- tetragonal Zn₃SeTe₂ (space group #119), +2.4% uniaxial strain parallel to [001]: DFT (PBEsol) (remark: without LO-TO splitting) highest-frequency Γ mode without LO–TO splitting 206 cm⁻¹
- B2 RuTi (space group #221): optB88-vdW bulk modulus B0 219 GPa